Simulation summary

r2SCAN molecular dynamics run on rearranged form of bare β-Ga2O3(010), recoil ejection of Ga from the surface, kick 50° from the outward normal at a random open azimuth to the Ga atom, which has 4 Ga-O bonds to the surface and lies 0.29 Å below the highest atom, 1.37 nm² cell at 0 K, one trajectory after a recoil of 20.55 eV finished: maximum restoring force on the Ga atom = 3.51 eV/Å, height gained by the gallium atom at the force maximum = 0.64 angstrom, polar angle of the outgoing velocity as the Ga comes free = 63 degrees, in-plane kinetic energy of Ga on leaving the surface = 6.80 eV, lattice kinetic energy as the departing Ga atom clears the slab = 1.19 eV, largest slab-atom displacement at the moment the ejected Ga comes clear = 2.63 angstrom